DFT results

Formula, System, Method, Remark, Result
bare Cu2O(111), "O atom (bonded to H and C, and to Cu of the surface; donating an H bond to O) of intact adsorbed EtOH, coverage 0.81 per nm²", HSE06 ΔSCF on r²SCAN+rVV10 geometries, "not checked against measurements; another termination may be more stable; the surface is metastable, as it has a lower form; includes a rearrangement of the slab", O 1s BE shift relative to O bonded to H and C in gaseous ethyl alcohol -0.04 eV
amorphous In-Ga-Zn-O (In:Ga:Zn = 4:1:1), "Ga atom (bonded to 5 O; 3.70 Å from the defect) at interstitial H (charge -1; as a hydroxyl; nearest metals In at 2.5 Å, In at 2.5 Å, Zn at 2.5 Å, In at 2.8 Å and In at 3.0 Å)", r2SCAN, "not checked against measurements; a learned potential made the glass; metals trap two of the electrons, and in HSE06 such forms are almost never as stable as charge +1; includes a lasting rearrangement of the glass; without the cell's charged background, about 0.2 eV higher per unit of positive charge; with the core hole its sign may differ", initial-state chemical shift of the Ga 1s binding energy from its mean in the defect-free film -0.16 eV; initial-state Ga 1s core-level binding energy shift relative to the same atom in the defect-free structure 0.12 eV
β-silicon carbide, "aluminum-on-silicon substitution neighboring a nitrogen-on-carbon substitution, global-minimum configuration found for each charge state", HSE06, not checked against measurements, "defect relaxation volume for q = 0 0.5 Å3; rate of change of formation energy with (001) in-plane biaxial tensile strain at charge 0 -10 meV/%; strain sensitivity of the defect formation energy under [110] uniaxial tensile stress, signed minimum over orientations (q = 0) -7 meV/%; dE_f/dε for uniaxial stress ∥ [110] (ε > 0 in tension, q = 0, max. over orientations) -4 meV/%"
amorphous In-Ga-Zn-O (In:Ga:Zn = 3:2:1), "O atom (neighbours Ga at 1.87 Å (which has 4 O), In at 2.08 Å (5 O), Zn at 2.08 Å (5 O), In at 2.20 Å (6 O)), sample 8, generated by quenching, no defect introduced", r²SCAN ΔSCF, not checked against measurements; a learned potential made the glass, O 1s core-level binding energy shift relative to the O average in the defect-free film 0.58 eV
bare (110)-oriented molybdenum surface, "C atom (in C6H18N3Ti; bonded to 3 H and N; C-N 1.46 Å; one of 5 alike) of the adsorbed product of the step Ti(NMe2)4 → Ti(NMe2)3* + NMe2*, θ = 0.89 nm⁻²", r²SCAN ΔSCF on r²SCAN+rVV10 geometries, not checked against measurements; the product may have lower forms, "core-level C 1s binding-energy shift (relative to C bonded to 3 H and N in gaseous Ti(NMe2)4, a mean over 8 such atoms, after adding the adsorbate-free surface's work function) -0.51 eV; initial-state part of the C 1s shift (relative to C bonded to 3 H and N in gaseous Ti(NMe2)4, a mean over 8 such atoms, after adding the adsorbate-free surface's work function) 1.73 eV; final-state (screening) part of the C 1s shift (relative to C bonded to 3 H and N in gaseous Ti(NMe2)4, a mean over 8 such atoms, after adding the adsorbate-free surface's work function) -2.24 eV"
diamond(100)(2×1) with each dimer atom capped by one H, "etch step H2O2(g) → H2O (near the surface, with no covalent bond to it) + O (on a further C and a further H), with the surface's C-H parted (the first reaction of H2O2 near the C-C dimer bond of (*C)2(*CH)CH), A = 1.01 nm² per surface cell", r²SCAN+rVV10, -, "ΔE_ZPE for the barrier measured from the adsorbed state -0.10 eV; zero-point energy correction to the transition-state energy, relative to the separated reactants -0.08 eV; ΔZPE of adsorption before reaction 0.02 eV; ZPE correction to the reaction energy (separated reactants → product) 0.06 eV"
am-Ga2O3, "O atom (of a hydroxyl; neighbours Ga at 1.90 Å (which has 5 O), Ga at 2.10 Å (6 O); H at 0.973 Å; 0.97 Å from the defect) at interstitial H (charge +1; as a hydroxyl; nearest metals Ga at 2.3 Å, Ga at 2.6 Å, Ga at 2.7 Å, Ga at 2.7 Å and Ga at 2.9 Å)", r2SCAN, "not checked against measurements; a learned potential made the glass; without the cell's charged background, about 0.2 eV higher per unit of positive charge; with the core hole its sign may differ", initial-state chemical shift of the O 1s binding energy from its mean in the defect-free film 0.80 eV; initial-state O 1s core-level binding energy shift relative to the same atom in the defect-free structure 1.53 eV
"heavily carbon-doped BP (F-43m, 1.3×10²¹ dopant atoms/cm³ on 3.12% of the phosphorus sites)", "non-SOC calculation, ordered array of neutral impurities, host at its undoped r2SCAN lattice constants", LAK on r²SCAN geometries, not checked against measurements, penetration of the Fermi level into the valence band 0.353 eV; Fermi level position below the conduction band minimum 2.112 eV